1. a Si dangling bond (backed by two O and one Ge) near the interface of SiO2 on Ge(001), 1.1 Å into the amorphous SiO2 from interface 2, Fermi level at the VBM of Ge, against H2 molecules: r2SCAN meta-GGA (remark: one site in one model; not checked against measurements) E_f from the H-passivated site, q = +1 0.44 eV, E_f from the H-passivated site, q = -1 2.09 eV